Calculated properties

When PtSrTeO6 (P312) is calculated with r²SCAN, the averaged LO-phonon energy E_LO is 48 meV.